hexagonal TaSe2 (P63/mmc); DFT-LDA; density of states within about 0.2 eV of the Fermi level: 0.791 states/eV per atom
tetragonal PtPd2NiSi4 (P4mm); GGA-PBEsol (remark: doubtful: the k-mesh, or the interpolation on it, may be too coarse); density of states within about 0.2 eV of the Fermi level: 0.265 states/eV per atom
cubic perovskite SrVO3, -1.5% biaxial strain in the (110) plane; GGA-PBE; density of states within about 0.2 eV of the Fermi level: 0.333 states/eV per atom; mean in-plane stress, positive in tension: -5.753 GPa
tetragonal Ni6MgAlC2 (P4/mmm), +3% biaxial strain in the (001) plane, other dimensions held; GGA-PBE; density of states within about 0.2 eV of the Fermi level: 0.584 states/eV per atom; energy relative to the unstrained cell: 24.98 meV/atom; mean in-plane stress, positive in tension: 11.20 GPa
tetragonal TiVO4 (I-4m2), started as F222; WC; density of states within about 0.2 eV of the Fermi level: 0.526 states/eV per atom; spin polarisation near the Fermi level: 95.75 %; largest spin moment on one atom: 0.946 μB
cubic BiAs (F-43m); GGA-PBE; density of states within about 0.2 eV of the Fermi level: 0.469 states/eV per atom; energy relative to the R3m structure: 262.9 meV/atom
hexagonal HgTe (P63/mmc); WC (remark: doubtful); density of states within about 0.2 eV of the Fermi level: 0.225 states/eV per atom
rhombohedral Al4C2Si (R3m); SCAN; density of states within about 0.2 eV of the Fermi level: 0.382 states/eV per atom
Ta2SiSe2, sheet, on the lattice of Ta2SiS2; MS2; density of states within about 0.2 eV of the Fermi level: 0.326 states/eV per atom
PbTiN2 (R-3m), at 8 GPa; GGA-PBEsol; density of states within about 0.2 eV of the Fermi level: 0.149 states/eV per atom
HfSi (Fm-3m); GGA-PBE; density of states within about 0.2 eV of the Fermi level: 0.263 states/eV per atom; mean Fermi velocity: 4.462 10⁵ m/s
trigonal WMoN2 (P3m1); DFT-LDA; density of states within about 0.2 eV of the Fermi level: 0.351 states/eV per atom
AlMo (Cmmm); GGA-PBEsol; density of states within about 0.2 eV of the Fermi level: 0.583 states/eV per atom
hexagonal TiMoSe4 (P-6m2), -1.5% uniaxial strain along [0001]; optB86b-vdW; density of states within about 0.2 eV of the Fermi level: 0.241 states/eV per atom
Hf2N (P42/mnm), +2.25% biaxial strain in the (001) plane; GGA-PBE; density of states within about 0.2 eV of the Fermi level: 0.412 states/eV per atom
tetragonal TaAl (P4/mmm); GGA-PBEsol (remark: doubtful); density of states within about 0.2 eV of the Fermi level: 0.344 states/eV per atom
tetragonal Ni2CuAl3 (P4mm), +1.6% uniaxial strain along [001]; GGA-PBE; density of states within about 0.2 eV of the Fermi level: 0.349 states/eV per atom
IrAgCuIn (Pmmm), -0.75% biaxial strain in the (001) plane; GGA-PBEsol; density of states within about 0.2 eV of the Fermi level: 0.259 states/eV per atom; mean Fermi velocity: 6.981 10⁵ m/s; energy relative to the unstrained cell: 1.692 meV/atom
orthorhombic Ag3Sb (Pmmn), +2% biaxial strain in the (010) plane, other dimensions held; GGA-PBE; density of states within about 0.2 eV of the Fermi level: 0.259 states/eV per atom; energy relative to the unstrained cell: 7.777 meV/atom; mean in-plane stress, positive in tension: 2.949 GPa
rhombohedral Li3ZnSn (R3m), +3.6% uniaxial strain along [0001]; GGA-PBEsol; density of states within about 0.2 eV of the Fermi level: 0.216 states/eV per atom
rhombohedral PdFe (R-3m); GGA-PBE; density of states within about 0.2 eV of the Fermi level: 0.912 states/eV per atom; mean Fermi velocity: 3.723 10⁵ m/s; spin polarisation near the Fermi level: -69.43 %; largest spin moment on one atom: 2.918 μB [lab value: PdFe (CuAu type, P4/mmm): ordered moment 2.9 μB (for Fe, ordered state)]
cubic YPb3 (Pm-3m); DFT-LDA (remark: doubtful); density of states within about 0.2 eV of the Fermi level: 0.505 states/eV per atom
trigonal CrMoN2 (P-3m1); r²SCAN; density of states within about 0.2 eV of the Fermi level: 0.626 states/eV per atom; mean Fermi velocity: 4.675 10⁵ m/s
cubic La3ScBr3 (Pm-3m), on the lattice of La3GaBr3; GGA-PBE; density of states within about 0.2 eV of the Fermi level: 1.302 states/eV per atom
hexagonal HfMoN2 (P-6m2); GGA-PBEsol; density of states within about 0.2 eV of the Fermi level: 0.279 states/eV per atom; mean Fermi velocity: 2.380 10⁵ m/s
tetragonal CuI2 (P4/mmm); GFN1-xTB (tight binding); density of states within about 0.2 eV of the Fermi level: 0.469 states/eV per atom; mean Fermi velocity: 6.790 10⁵ m/s; elastic constant C11: 135.4 GPa; elastic constant C12: 45.87 GPa; elastic constant C13: 1.06 GPa; elastic constant C33: 18.80 GPa
orthorhombic Na2Mg2CTe (Pmm2); GGA-PBEsol (remark: doubtful); density of states within about 0.2 eV of the Fermi level: 0.050 states/eV per atom
trigonal MoReS2Te2 (P3m1), -1.6% uniaxial strain along [0001]; PBE+D3(BJ); density of states within about 0.2 eV of the Fermi level: 0.429 states/eV per atom; energy relative to the unstrained cell: 1.249 meV/atom; uniaxial stress, positive in tension: -1.226 GPa
PtCu2 (P-3m1), +1.5% biaxial strain in the (0001) plane; SCAN; density of states within about 0.2 eV of the Fermi level: 0.365 states/eV per atom; mean Fermi velocity: 8.307 10⁵ m/s
rhombohedral RuPt (R-3m), +1% biaxial strain in the (0001) plane, other dimensions held; GGA-PBEsol; density of states within about 0.2 eV of the Fermi level: 1.402 states/eV per atom; mean Fermi velocity: 4.402 10⁵ m/s; energy relative to the unstrained cell: 6.262 meV/atom; mean in-plane stress, positive in tension: 7.185 GPa
orthorhombic GaSbSeTe2 (Imm2), +1% uniaxial strain along [001]; PBE+D3 (remark: doubtful); density of states within about 0.2 eV of the Fermi level: 0.344 states/eV per atom
tetragonal Fe5Co2MnNi2 (P4/mmm); GGA-PBE; density of states within about 0.2 eV of the Fermi level: 1.121 states/eV per atom; spin polarisation near the Fermi level: -42.83 %; largest spin moment on one atom: 2.774 μB